First-principles data

| Compound | Space group | Case | Theory | Remark | Vibrational frequency below which modes carry 50% of the phonon heat flux [THz] | Phonon mean free path ℓ at which the normalised accumulated κ is 50% [nm] |
|---|---|---|---|---|---|---|
| ZnInGaO4 | R3m | Be on Zn's site, ordered model, neutral, 1e20 defects/cm³, 300 K, relaxation-time approximation | PBEsol (partly with r2SCAN force constants) + T-matrix and Boltzmann transport | the same calculation in r2SCAN missed its lab check; the real, disordered material conducts heat much less well | 1.6 | 220 |